Calculated properties

- HfCoNiSi2 [I-4m2], +2.25% shear strain between [100] and [001]: DFT-PBE density of electronic states g(E) within roughly 0.2 eV on either side of the Fermi level 0.525 states/eV per atom, spin polarization near EF 2.17 %, max. atomic spin moment ms 0.611 Bohr magnetons, strain energy 2.201 meV atom⁻¹, σ_shear 2.302 GPa
- CaLaTa2O6 [Fm-3m]: MACE-MPA-0 (machine-learned potential) V/N 13.2 Å³/atom